Computed values

r²SCAN+rVV10 predicts that an unsupported 2-cation-layer ZrO2 (001) slab cleaved from the tetragonal P42/nmc phase (each surface loses 2 O per 26 Å² cell and gains 2 F per O lost, hkl referred to a 3.6 × 3.6 × 5.2 Å cell) (remark: not checked against measurements; the film left that phase as it relaxed, and what it became depends on the search) has an average Bader charge on the cations of cation plane 1, counting inwards from the surface (mean of the two sides) of 2.80 e. r²SCAN+rVV10 gives a freestanding HfO2 membrane with (111) faces and 8 cation layers, derived from the polar oIII polymorph (Pca2_1) (polar axis ∥ c, adsorbate-free) (remark: not checked against measurements) an average cation Bader charge in cation layer 1 (counted from the positive polar surface) of 2.63 e, an average cation Bader charge in cation layer 2 (counted from the positive polar surface) of 2.66 e, an average cation Bader charge in cation layer 3 (counted from the positive polar surface) of 2.66 e, an average cation Bader charge in cation layer 4 (counted from the positive polar surface) of 2.66 e, an average cation Bader charge in cation layer 5 (counted from the positive polar surface) of 2.66 e and an average cation Bader charge in cation layer 6 (counted from the positive polar surface) of 2.66 e. r²SCAN+rVV10 gives an unsupported ultrathin film of alpha-phase Ga2O3 (corundum, R-3c) consisting of 4 cation layers parallel to (0001) (indexing cell: 5.0 × 5.0 × 13.4 Å, adsorbates: none) (remark: not checked against measurements) an average Bader charge on the cations of cation plane 1, counting inwards from the surface (mean of the two sides) of 1.91 e and an average Bader charge on the cations of cation plane 2, counting inwards from the surface (mean of the two sides) of 1.97 e. r²SCAN+rVV10 gives an m-Hf0.5Zr0.5O2 (100) slab in vacuum (P21/c, 5 cation layers) (alternately stacked hafnium and zirconium planes, uncoated) (remark: not checked against measurements) an average Bader charge per cation in cation layer 1 from the higher-E_vac surface of 2.57 e, an average Bader charge per cation in cation layer 2 from the higher-E_vac surface of 2.65 e, an average Bader charge per cation in cation layer 3 from the higher-E_vac surface of 2.66 e, an average Bader charge per cation in cation layer 4 from the higher-E_vac surface of 2.63 e and an average Bader charge per cation in cation layer 5 from the higher-E_vac surface of 2.58 e. r²SCAN+rVV10 predicts that an unsupported ultrathin film of alpha-phase Al2O3 (corundum, R-3c) consisting of 6 cation layers parallel to (11-20) (hkl for a 4.8 × 4.8 × 13.0 Å cell, 1 O_ads (peroxo) per 36 Å² cell per side) (remark: not checked against measurements) has an average Bader charge on the cations of cation plane 1, counting inwards from the surface (mean of the two sides) of 2.50 e, an average Bader charge on the cations of cation plane 2, counting inwards from the surface (mean of the two sides) of 2.52 e and an average Bader charge on the cations of cation plane 3, counting inwards from the surface (mean of the two sides) of 2.52 e. r²SCAN+rVV10 predicts that a free-standing (100) film of 4 cation layers cut from α-PbO2-type (Pbcn) TiO2 (indexed on a 4.5 × 5.5 × 4.9 Å cell, bare) (remark: not checked against measurements) has an average Bader charge on the cations of cation plane 1, counting inwards from the surface (mean of the two sides) of 2.24 e and an average Bader charge on the cations of cation plane 2, counting inwards from the surface (mean of the two sides) of 2.36 e. r²SCAN+rVV10 gives a free-standing (11-20) film of 8 cation layers cut from hexagonal (P-3m1) La2O3 (indexed on a 3.9 × 3.9 × 6.1 Å cell, bare) (remark: not checked against measurements) an average Bader charge on the cations of cation plane 1, counting inwards from the surface (mean of the two sides) of 2.03 e, an average Bader charge on the cations of cation plane 2, counting inwards from the surface (mean of the two sides) of 2.08 e, an average Bader charge on the cations of cation plane 3, counting inwards from the surface (mean of the two sides) of 2.08 e and an average Bader charge on the cations of cation plane 4, counting inwards from the surface (mean of the two sides) of 2.08 e. r²SCAN+rVV10 gives a (0001)-cut slab of B4 (wurtzite, P63mc) AlN with 6 cationic layers and vacuum on both sides (cell: 2×2, cell area: 33 Å², adsorbates per cell: 4 × (Cl⁻ on positive face + H⁺ on negative face)) (remark: not checked against measurements) an average cation Bader charge in cation layer 1 (counted from the positive polar surface) of 2.44 e, an average cation Bader charge in cation layer 2 (counted from the positive polar surface) of 2.41 e, an average cation Bader charge in cation layer 3 (counted from the positive polar surface) of 2.41 e, an average cation Bader charge in cation layer 4 (counted from the positive polar surface) of 2.41 e, an average cation Bader charge in cation layer 5 (counted from the positive polar surface) of 2.41 e and an average cation Bader charge in cation layer 6 (counted from the positive polar surface) of 2.41 e. r²SCAN+rVV10 gives a free-standing (10-10) film of 5 cation layers cut from wurtzite (P63mc) GaN (bare) (remark: not checked against measurements) an average Bader charge on the cations of cation plane 1, counting inwards from the surface (mean of the two sides) of 1.57 e, an average Bader charge on the cations of cation plane 2, counting inwards from the surface (mean of the two sides) of 1.61 e and an average Bader charge on the cations of cation plane 3, counting inwards from the surface (mean of the two sides) of 1.62 e. r²SCAN+rVV10 gives a free-standing (100) film of 6 cation layers cut from rock salt (Fm-3m) MgO (bare) (remark: not checked against measurements) an average Bader charge on the cations of cation plane 1, counting inwards from the surface (mean of the two sides) of 1.68 e, an average Bader charge on the cations of cation plane 2, counting inwards from the surface (mean of the two sides) of 1.67 e and an average Bader charge on the cations of cation plane 3, counting inwards from the surface (mean of the two sides) of 1.67 e.